Mg$_4$RuIrSi$_2$ (P$\bar{6}$m2) | r²SCAN | Ru 4d partial density of states at the Fermi level per eV per Ru atom: 0.77 | Ir 5d partial density of states at the Fermi level per eV per Ir atom: 0.41 | Si 3p partial density of states at the Fermi level per eV per Si atom: 0.50
As2Se2Cl (P-1) | r2SCAN+rVV10 | electron effective mass along a direction 19° from [100]: 0.55 m_e | electron mass 17° off the [1$\bar{1}$0] direction: 0.82 m_e | electron effective mass at 4° from the normal to the ab plane: 1.6 m_e
SrY2Ge2 (P4/mbm) | r²SCAN | unscreened free-carrier plasma energy ħω_p: 1.77 eV | minimum unscreened plasma energy over polarizations: 1.71 eV | lowest bulk plasmon energy: 13.60 eV | fraction of incident sunlight absorbed by an opaque specimen: 54 % | VLT (10 nm film): 29 % | hyperbolic bandwidth: 0.00 eV
Zn$_2$Si$_2$AsP$_3$ (C2) | r²SCAN | 44 component of the elastic stiffness tensor in Voigt notation: 71.1 GPa | 55 component of the elastic stiffness tensor in Voigt notation: 50.4 GPa | 66 component of the elastic stiffness tensor in Voigt notation: 73.7 GPa | 15 component of the elastic stiffness tensor in Voigt notation: -17.7 GPa | 25 component of the elastic stiffness tensor in Voigt notation: 2.3 GPa | 35 component of the elastic stiffness tensor in Voigt notation: 16.3 GPa
CeEuCuTeSe$_2$ (Cmcm) | r2SCAN+rVV10 | 5d-projected electron count per Ce site in the occupied bands: 1.9 | 4f-projected electron count per Ce site in the occupied bands: 1.3 | occupied Ce 4f band centre relative to the VBM: -0.46 eV | 5d-projected electron count per Eu site in the occupied bands: 1.4 | 4f-projected electron count per Eu site in the occupied bands: 6.9 | occupied Eu 4f band centre relative to the VBM: -0.11 eV
La$_2$Pd$_4$SbAs$_3$ (P$\bar{4}$m2) | r²SCAN | unscreened plasma frequency: 3.58 eV | rms electron group velocity at E$_F$: 4.74 ×10⁵ m/s | product of resistivity and mean free path: 20.0 ×10⁻¹⁶ Ω m² | minimum plasma energy ħω_p: 2.92 eV | plasma frequency along the direction where it is highest: 3.87 eV | electrical resistivity times electron mean free path (ρ·λ) for transport along the best axis: 16.9 ×10⁻¹⁶ Ω m²
Ta$_8$W$_2$Ru (C2/m) | r²SCAN | 44 component of the elastic stiffness tensor in Voigt notation: 68.3 GPa | 55 component of the elastic stiffness tensor in Voigt notation: 94.7 GPa | 66 component of the elastic stiffness tensor in Voigt notation: 84.4 GPa | 15 component of the elastic stiffness tensor in Voigt notation: 0.2 GPa | 25 component of the elastic stiffness tensor in Voigt notation: -2.6 GPa | 35 component of the elastic stiffness tensor in Voigt notation: -1.6 GPa
PdAu$_3$Al (C2/m) | r²SCAN | average volume per atom: 16.4 A^3/atom